{"formula": "amorphous SiO2 film with W(110) top and bottom electrodes and 1.8 × 10¹⁴ cm⁻² of extra oxygen", "case": "Si atom (bonded to 4 O at 1.60 to 1.65 Å; 3.3 Å into the amorphous SiO2 from the electrode's outer plane) in a stack", "xc": "r²SCAN ΔSCF", "remark": "atoms' shifts narrowly missed their lab check; one small model of the interface; the stack has a lower, rebuilt form; the oxide's binding energies are probably too high", "Si 2p CEBE (zero at EF, scale calibrated to one measured line) [eV]": 103.10}
{"formula": "alpha-alumina", "case": "phosphorus replacing aluminum (P_Al), charge -1, spin 1/2, about C3 symmetry, nucleus: P with 3 O at 1.88 to 1.90 Å, part of the defect and with the most spin", "xc": "DD-PBE0 on HSE06 geometries", "remark": "the isotropic part lacks core polarization", "³¹P isotropic hyperfine interaction a_iso [MHz]": -254, "anisotropic part of the ³¹P hyperfine tensor, (A∥ − a_iso)/2 [MHz]": 341}
{"formula": "a-InGaZnO4 (low density, 5.53 g/cc)", "case": "Zn atom (neighbours O at 1.90, 2.05, 2.24 and 2.30 Å; H at 1.66 Å; nearest metal In at 3.07 Å; 1.66 Å from the defect) at interstitial H (charge -1; as H on metal; nearest metals Zn at 1.7 Å, In at 1.9 Å, Zn at 3.0 Å, Ga at 3.3 Å and Ga at 3.5 Å)", "xc": "r2SCAN", "remark": "not checked against measurements; a learned potential made the glass; usually not the lowest form at this charge; without the cell's charged background, about 0.2 eV higher per unit of positive charge; with the core hole its sign may differ", "initial-state Zn 1s core-level shift (CLS) from the mean Zn binding energy in the defect-free film [eV]": 0.34, "defect-induced initial-state shift in the Zn 1s binding energy of the same atom [eV]": 0.12}
{"formula": "monoclinic hafnium oxide", "case": "sulfur replacing oxygen (S_O), +2 charge state, on the oxygen site with 3 hafnium neighbors between 2.04 and 2.14 Å", "xc": "r2SCAN", "Bader effective charge of an individual O atom at a distance of 2.1 Å from the defect center [e]": -1.18, "⟨q_Bader⟩ over 2 Hf atoms at 2.3 Å from the defect centre [e]": 2.56, "q_Bader(O) for one atom 2.7 Å from the defect center (lower of 2 distinct values at this distance) [e]": -1.36, "Bader charge on a single O atom at 2.7 Å from the defect centre, the higher of 2 distinct values there [e]": -1.27, "Bader effective charge of an individual Hf atom at a distance of 2.8 Å from the defect center [e]": 2.62, "⟨q_Bader⟩ over 3 O atoms at 2.8 Å from the defect centre [e]": -1.32}
{"formula": "amorphous SiO2 with a surface OH concentration of 4.1 × 10¹⁴ cm⁻²", "case": "etch step (*O)3SiF + PF3(g) → (*O)2SiF2 + *OPF2 (PF3 breaking the Si-O back bond), site: Si, initial bonds: F 1.58 Å, O 1.60 Å, O 1.61 Å, O 1.63 Å, bond broken: 1.63 Å, cell area: 1.45 nm²", "xc": "r²SCAN+rVV10", "remark": "one patch of a glass that a learned potential made; one site of one small amorphous model; the reference surface relaxed to a lower form; the surface is metastable, as it has a lower form; so low a frequency is only rough", "lower limit of the transition-state imaginary vibrational frequency [cm-1]": 133}
{"formula": "interstitial O in amorphous In-Zn oxide (In:Zn = 1:2)", "case": "at a site where it rests at charge 0 as a peroxide ion, with O bonded to Zn at 1.95 Å, Zn at 2.30 Å, In at 2.31 Å, and O bonded to Zn at 1.93 Å, Zn at 2.11 Å, Zn at 2.41 Å", "xc": "HISS", "remark": "a learned potential made the glass; not checked against measurements, and a related check on crystals missed; one site in one model", "(-2/0) defect level below the bottom of the conduction band [eV]": 0.99, "(-2/0) defect level above the top of the valence band [eV]": 1.94}
{"formula": "O vacancy–SH complex near the amorphous SiO2/amorphous InGaZnO4 interface (model 2)", "case": "1.2 Å into the a-InGaZnO4 from interface 1", "xc": "HISS", "remark": "one site in one model; the defect moves or rebonds away from this site; a nearby site is lower; a lower structure may be missing; the passivant doesn't stay bonded at the defect; includes a wider rearrangement of the stack; not checked against measurements", "binding energy of SH relative to the isolated radical (Fermi energy at the a-InGaZnO4 valence-band maximum, positive if favourable) [eV]": 0.62, "E_bind relative to a free SH radical (EF = EV + Eg/2 in amorphous InGaZnO4, positive if exothermic) [eV]": 2.40}
{"formula": "gas-phase reaction PMe2(NiPr2) → PMe2 + NiPr2", "xc": "PBE0-D3(BJ)", "remark": "not checked against measurements", "BDE_298 [kJ mol⁻¹]": 272.2, "ΔS of reaction at T = 298 K and p = 1 bar [J/(mol K)]": 204}
{"formula": "isolated neutral Ga–Y atom pair", "case": "lowest state found, referenced to the free atoms", "xc": "scalar-relativistic MP2", "remark": "not checked against measurements", "interaction potential at an internuclear distance of 1.5 Å [eV]": 18.02, "interaction potential at an internuclear distance of 1.6 Å [eV]": 12.09, "interaction potential at an internuclear distance of 1.8 Å [eV]": 5.305, "interaction potential at an internuclear distance of 2 Å [eV]": 2.098, "interaction potential at an internuclear distance of 2.2 Å [eV]": 0.316}
{"formula": "cubic boron nitride", "sg": "F-43m", "case": "vanadium replacing boron, lowest-energy structure taken separately for each charge", "xc": "HSE06", "remark": "not checked against measurements", "lowest principal elastic dipole moment at charge -1 and EF = Ev (positive sign: defect expands the lattice) [eV]": 28.9, "intermediate principal double-force moment of the defect (elastic dipole, positive = expansive), charge -1, Fermi level at the top of the valence band [eV]": 28.9, "largest elastic dipole eigenvalue at charge -1, Fermi energy at the valence-band maximum (positive if the lattice expands) [eV]": 34.6}
{"formula": "clean GaAs(110) surface", "case": "neutral Si atom on Ga's site, cell cross-section 1.35 nm² parallel to the surface", "xc": "RPBE//r²SCAN+rVV10", "remark": "r2SCAN+rVV10 missed its lab check; may include the trapping of the dopant's carrier", "surface segregation energy from the 6th atomic layer, negative if favorable [eV]": -0.63, "segregation energy, 6th atomic layer → 2nd atomic layer (negative = favourable) [eV]": -0.39, "energy change on moving the atom from the sixth layer to the third layer [eV]": -0.35, "segregation energy from layer 6 to layer 4, negative if favorable [eV]": -0.18}
{"formula": "gas-phase dissociation PMe2Ph⁺ → PMePh + CH3⁺", "xc": "ωB97M-V//ωB97X-D3(BJ)", "remark": "not checked against measurements", "dissociation energy at 0 K [eV]": 5.26}
{"formula": "glassy Ga2O3", "case": "O atom (neighbours Ga at 1.92 Å (which has 5 O), Ga at 1.96 Å (3 O), Ga at 2.03 Å (5 O), Ga at 2.10 Å (5 O); 3.53 Å from the defect) at an O vacancy (charge 0; the missing O was bonded to 3 Ga; nearest metals Ga at 1.2 Å, Ga at 1.9 Å, Ga at 2.5 Å, Ga at 3.3 Å and Ga at 3.4 Å)", "xc": "HSE06 on r²SCAN geometries", "remark": "such values missed their lab check; a learned potential made the glass; includes a lasting rearrangement of the glass", "¹⁷O C_Q [MHz]": -3.98, "quadrupolar asymmetry": 0.88}
{"formula": "(111)-oriented SrF2 surface", "case": "reaction Sr(CH3)* + F* + Al(CH3)3(g) → Sr(CH3)2* + AlF(CH3)2(g) at a top Sr atom (originally bonded to 7 F), simulation cell with a 1.29 nm² cross-section parallel to the surface", "xc": "r²SCAN+rVV10", "remark": "not checked against measurements", "reaction energy of the ligand's uptake [eV]": 1.05}
{"formula": "SiO2/Si3N4", "case": "N atom (bonded to 3 Si at 1.70 to 1.74 Å; 1.1 Å into the amorphous SiO2 from the interface) in a stack", "xc": "r²SCAN ΔSCF on HSE06 geometries", "remark": "atoms' shifts narrowly missed their lab check; one small model of the interface; includes this model's interface dipole", "ΔEB(N 1s) referenced to the average line position inside the a-Si3N4 layer [eV]": 0.29}
{"formula": "Si–Si bond cleavage in the silicon cluster model SiH2(SiH3)-SiH3 by HF2⁻ in the presence of NH4⁺ in aqueous solution", "case": "reactants plus 3 explicit H2O, preformed etchant complex conc. 1 M, associative mechanism", "xc": "LC-ωPBE-D3(BJ)/SMD//B3LYP-D4", "remark": "this method missed its lab check", "Gibbs free energy of the reactant complex relative to the separated reactants at 25 °C [kJ mol⁻¹]": 26.1, "ΔG(separated reactants → TS1) for Si-F formation with 2 H transfers at 25 °C [kJ mol⁻¹]": 77.2, "G(adduct intermediate) − G(separated reactants) at 25 °C [kJ mol⁻¹]": 71.6, "ΔG(separated reactants → TS2) at 25 °C (H transfer with Si–Si bond breaking) [kJ mol⁻¹]": 114.4, "Gibbs free energy of the product complex relative to the separated reactants at 25 °C [kJ mol⁻¹]": -45.1}